We ran r2SCAN on TiVNb2N2 [Imm2] (on the lattice of TiVMo2N2) and found that its ρ(300 K) is 48.9 μΩ·cm. When cubic MgZnSi [F-43m] (fixed MgZnGa cell) is calculated with PBEsol, the ρ(300 K) is 20.3 μΩ·cm. When hexagonal La2CuSi3 [P-6m2] (fixed La2AgSi3 cell) is calculated with r2SCAN, the ρ(300 K) is 42.5 μΩ·cm. When tetragonal TaTi2Ru [P4/mmm] (fixed ZrTi2Ru cell) is calculated with r2SCAN, the ρ(300 K) is 40.7 μΩ·cm.